Computed values

C, sheet, +4% uniaxial strain in its plane, at right angles to a shortest lattice vector
functional: PBEsol
mean distance to the nearest neighbour: 1.432 Å
height between the outermost atoms: 0.000 Å
shortest distance from C to its first shell of neighbours: 1.432 Å
longest distance from C to its first shell of neighbours: 1.470 Å
transverse strain in the plane: -0.648 %

Hf2CuAl [P3m1], on the lattice of Ti2CuAl
functional: PBE
mean distance to the nearest neighbour: 2.622 Å
mean distance from the Hf site to its 12 nearest neighbours: 2.882 Å

orthorhombic Ta₄C₃N [#42], under +1.12% shear between [100] and [010]
functional: PBEsol
mean distance to the nearest neighbour: 2.225 Å
shortest distance from N to its first shell of neighbours: 2.227 Å
longest distance from N to its first shell of neighbours: 2.268 Å

orthorhombic Ag₃Zn₃Sn₂ [#25], under +3.38% shear between [010] and [001]
functional: PBE
mean distance to the nearest neighbour: 2.824 Å
shortest distance from Ag to its first shell of neighbours: 2.740 Å

monoclinic VPtTe₄ [#10], (001)-plane biaxial strain: +2%, cell clamped out of plane
functional: PBE+D3(BJ)
mean distance to the nearest neighbour: 2.707 Å
shortest distance from V to its first shell of neighbours: 2.698 Å
longest distance from V to its first shell of neighbours: 2.738 Å

MnS, two-dimensional structure
functional: PBEsol
mean distance to the nearest neighbour: 2.222 Å
height between the outermost atoms: 2.755 Å
lattice constant a: 3.487 Å
mean distance from the Mn site to its 4 nearest neighbours: 2.222 Å

austenite (Fe)
functional: PBE
remark: not the ground state
mean distance to the nearest neighbour: 2.460 Å
lattice constant a: 3.479 Å
mean distance from the Fe site to its 12 nearest neighbours: 2.460 Å
observed: a = 3.647 Å (γ, fcc, above 912 C)

Zr5CN4 [I4/m]
functional: r2SCAN
remark: doubtful
mean distance to the nearest neighbour: 2.293 Å
lattice constant a: 7.301 Å

hexagonal Ti₆AlSiC₄ [#187], (0001)-plane biaxial strain: +3%, cell clamped out of plane
functional: r2SCAN
mean distance to the nearest neighbour: 2.254 Å
shortest distance from Si to its first shell of neighbours: 2.743 Å
longest distance from Si to its first shell of neighbours: 2.743 Å

orthorhombic MnPdNi₂ [#47], in the unit cell of MnFeNi₂
functional: PBEsol
mean distance to the nearest neighbour: 2.414 Å
mean distance from the Pd site to its 12 nearest neighbours: 2.503 Å

monoclinic AgAu₃S₂ [#12], in the unit cell of KAu₃S₂
functional: PBE
mean distance to the nearest neighbour: 2.432 Å
mean distance from the Ag site to its 9 nearest neighbours: 3.095 Å

TiSSe, two-dimensional structure, in the unit cell of SnSSe
functional: PBE
mean distance to the nearest neighbour: 2.539 Å
height between the outermost atoms: 2.697 Å
mean distance from the Ti site to its 6 nearest neighbours: 2.569 Å

In4Al4P4Sb3As [R3m], +1% biaxial strain in the (0001) plane, other dimensions held
functional: PBE
mean distance to the nearest neighbour: 2.505 Å
shortest distance from Sb to its first shell of neighbours: 2.656 Å
longest distance from Sb to its first shell of neighbours: 2.838 Å

cinnabar (HgS) [#154], (10-10)-plane biaxial strain: -2.25%, cell clamped out of plane
functional: PBE+D3(BJ)
mean distance to the nearest neighbour: 2.417 Å
shortest distance from S to its first shell of neighbours: 2.416 Å
longest distance from S to its first shell of neighbours: 2.420 Å

orthorhombic SiO₂ [#33], under +0.75% shear between [100] and [010]
functional: PBE
mean distance to the nearest neighbour: 1.626 Å
shortest distance from Si to its first shell of neighbours: 1.626 Å
longest distance from Si to its first shell of neighbours: 1.627 Å

AgCo2Ni [P4mm], on the lattice of FeCo2Ni
functional: PBE
mean distance to the nearest neighbour: 2.401 Å
mean distance from the Ag site to its 12 nearest neighbours: 2.598 Å